Computed values

| Crystal | Symmetry | Method | V_zz at the Be nucleus [×10²¹ V/m²] | EFG asymmetry parameter η at the Be site | Magnitude of C_Q(Be) [MHz] | Highest-frequency Be NQR line [MHz] | V_zz at the Te nucleus [×10²¹ V/m²] | EFG asymmetry parameter η at the Te site |
|---|---|---|---|---|---|---|---|---|
| Be2TeSe | P-4m2 | r2SCAN | -0.04 | 0.12 | 0.051 | 0.026 | 4.92 | 0.00 |